formula, symmetry, functional, result
Ta6B5S6, P31m, DFT (r2SCAN), formation energy -1.0 eV atom⁻¹
lutetium hafnium indium nitride (LuHfInN), P63mc, DFT-PBEsol, crystal density 11.44 g cm⁻³; density of states at the Fermi energy 0.22 per eV per atom